Computed values

TASK predicts that AsPSr₂Zn [P2₁/m] has a calculated E_gap of 1.56 eV. PBEsol predicts that As₃Ga₃InP [R3m] (+3% uniaxial strain along [1-100], other dimensions held) has a calculated E_gap of 0.00 eV. PBEsol+DMFT predicts that AsCsMn [P4/nmm] (remark: not the ground state) has a calculated E_gap of 0.00 eV. LDA gives Mo₂NiRu₃ [P6̄m2] a calculated E_gap of 0.00 eV. HSE06 gives AgSeTl [Pnma] a calculated E_gap of 1.19 eV. HSE06 gives Z-phase CrNTa [P4/nmm] (-0.75% biaxial strain in the (001) plane) a calculated E_gap of 0.00 eV. PBEsol predicts that B₂CTa₂W [Amm2] has a calculated E_gap of 0.00 eV. HSEsol predicts that AgAu₂LaZn₂ [P3̄m1] (on the lattice of SrAu2AgZn2) has a calculated E_gap of 0.00 eV. r2SCAN predicts that MgHg3RhNi [C2/m] (at 4 GPa) has a calculated E_gap of 0.00 eV. GW (G0W0@r2SCAN) predicts that rutile SnO2 [P42/mnm] has a calculated E_gap of 2.94 eV. Measurements on it find a band gap of 3.7 eV (n-type). HSE06 gives MgO₂Zn [R3̄m] (+5.4% shear strain between [0001] and [11-20]) a calculated E_gap of 4.39 eV. Experiment gives Mg0.5Zn0.5O (alloy) a band gap of 4.5 eV (film, metastable solid solution). HSE12 gives B19 PdTi [Pmma] (+2.4% biaxial strain in the (100) plane) a calculated E_gap of 0.00 eV.